Computed values

ε-FeSi-type nickel monosilicide, Sn_Si, 6.25% Sn / HSE06 / D(E) averaged from about 0.4 eV below to about 0.4 eV above E_F: 0.256 states/eV per atom
Co2Cu5Al (space group R-3m), Ni substituting for Co, 25% Ni / BEEF-vdW / D(E) averaged from about 0.4 eV below to about 0.4 eV above E_F: 0.629 states/eV per atom / near-E_F spin polarization: -33.62 % / net spin magnetisation per cell: 4.443 μB / largest on-site spin moment: 1.591 μB
Zr2VFe3 (space group #166), W_Zr, 1 in 8 / OFR2 (remark: doubtful) / D(E) averaged from about 0.4 eV below to about 0.4 eV above E_F: 0.990 states/eV per atom / near-E_F spin polarization: 1.38 % / net spin magnetisation per cell: 15.14 μB / largest on-site spin moment: 1.844 μB
Hf2ZrTi5N8 (space group #160) / LDA / D(E) averaged from about 0.4 eV below to about 0.4 eV above E_F: 0.392 states/eV per atom